DFT results

crystal  system  theory  remark  result
one Bi atom on free-standing pristine graphene  where it lands  r2SCAN+rVV10  this method missed its lab check  normal distance to the central plane of the 2D layer 3.58 Å
one Rh atom on free-standing pristine monolayer 1T-PtS2  at the transition state for passing through  r2SCAN+rVV10  -  normal distance to the central plane of the 2D layer 0.21 Å; Bader charge on the Rh atom 0.43 e; Rh magnetic moment (Hirshfeld) 0.31 μB; M_tot 1 μB; shortest Rh-S distance 2.21 Å; shortest Rh-Pt distance 2.58 Å
one Na atom on a free-standing trigonal-prismatic (1H) MoSe2 monolayer with two adjacent Se top-bottom pairs missing  transition state for permeation through the layer  r2SCAN+rVV10  -  normal distance to the central plane of the 2D layer 0.00 Å; Bader charge on the Na atom 0.79 e; Na magnetic moment (Hirshfeld) 0.05 μB; M_tot 1 μB; shortest Na-Mo distance 2.51 Å; shortest Na-Se distance 2.91 Å
one Ca atom on free-standing graphene with a divacancy whose 4 rim atoms are replaced by O  where it lands  r2SCAN+rVV10  this method missed its lab check  normal distance to the central plane of the 2D layer 0.85 Å
one Sb adatom on free-standing graphene with a H-saturated four-atom hole (one C and its three neighbours removed), one H per each of 6 edge atoms  at the site where it adsorbs  r2SCAN+rVV10  this method missed its lab check  normal distance to the central plane of the 2D layer 1.58 Å
one W atom on free-standing monolayer h-BN with a four-atom hole (one N and its three neighbours) whose 6 rim atoms each carry one H  at the transition state for passing through  r2SCAN+rVV10  -  normal distance to the central plane of the 2D layer 0.39 Å; Bader charge on the W atom 0.37 e; W magnetic moment (Hirshfeld) 1.72 μB; M_tot 2 μB; shortest W-B distance 2.10 Å; shortest W-N distance 2.13 Å
one Ru atom on a perfect GaS monolayer without a substrate  at its most stable site  r2SCAN+rVV10  -  normal distance to the central plane of the 2D layer 0.00 Å; Bader charge on the Ru atom -0.54 e; Ru magnetic moment (Hirshfeld) 0.00 μB; M_tot 0 μB; shortest Ru-Ga distance 2.46 Å; shortest Ru-S distance 2.53 Å
Sc adatom on free-standing graphene with a 21.8° tilt grain boundary of pentagon-heptagon pairs  transition state for permeation through the layer  r2SCAN+rVV10  -  normal distance to the central plane of the 2D layer 0.12 Å; Bader charge on the Sc atom 1.69 e; Sc magnetic moment (Hirshfeld) 0.00 μB; M_tot 0 μB; shortest Sc-C distance 1.91 Å; energy required to deform the sheet 8.77 eV
one V adatom on free-standing monolayer 1H-MoS2 with a 21.8° pentagon-heptagon tilt boundary containing S-S bonds  at its most stable site  r2SCAN+rVV10  -  normal distance to the central plane of the 2D layer 0.00 Å; Bader charge on the V atom 1.30 e; V magnetic moment (Hirshfeld) 0.00 μB; M_tot 1 μB; shortest V-S distance 2.28 Å; shortest V-Mo distance 2.49 Å
1T-PtSe2 monolayer, free-standing, with adjacent upper-face and lower-face Se vacancies at minimum separation and one Mg atom  transition state for permeation through the layer  r2SCAN+rVV10  -  normal distance to the central plane of the 2D layer 0.01 Å; Bader charge on the Mg atom 1.64 e; Mg magnetic moment (Hirshfeld) 0.00 μB; M_tot 0 μB; shortest Mg-Se distance 2.44 Å; shortest Mg-Pt distance 2.51 Å
free-standing h-BN monolayer with one B vacancy, the 3 atoms bordering it swapped for O, plus one K adatom  transition state for permeation through the layer  r2SCAN+rVV10  -  normal distance to the central plane of the 2D layer 0.09 Å; Bader charge on the K atom 0.76 e; K magnetic moment (Hirshfeld) 0.12 μB; M_tot 1 μB; shortest K-O distance 2.17 Å; shortest K-B distance 2.46 Å
one Mg atom on free-standing monolayer h-BN with a divacancy  at the transition state for passing through  r2SCAN+rVV10  -  normal distance to the central plane of the 2D layer 0.00 Å; Bader charge on the Mg atom 1.66 e; Mg magnetic moment (Hirshfeld) 0.00 μB; M_tot 0 μB; shortest Mg-N distance 1.87 Å; shortest Mg-B distance 2.30 Å